Computed values

fluorinated monoclinic ZrO2(-111), with 18.0 F per nm², reaction Zr* + 4 F* + 4 SiH4(g) → Zr vacancy + ZrH4(g) + 4 SiH3F(g) at a top Zr atom (originally bonded to already come out onto the surface, 6.4 Å from its site, and has 6 F), in a rebuilt form of the surface, 1.33 nm² cell by HSE06-D3(BJ)//r²SCAN+rVV10 (remark: r2SCAN+rVV10 missed its lab check on which materials etch; the surface has many rebuilt forms, and lower ones may exist; the surface is metastable, as it has a lower form) → overall reaction energy per atom removed 7.40 eV
Cl_Si defect in the topmost plane of the Si-terminated (110) surface of Mo$_{3}$Si, Cl moves off-site on relaxation by r²SCAN+rVV10 on rescaled rev-vdW-DF2 geometries (remark: the same calculation in rev-vdW-DF2 missed its lab check on pure metals) → substitution energy (Cl taken from gaseous HCl minus ½ H2, Si returned to solid Si) 0.59 eV, segregation energy (from the like site 3.2 Å deep, negative if this site is favored) -4.94 eV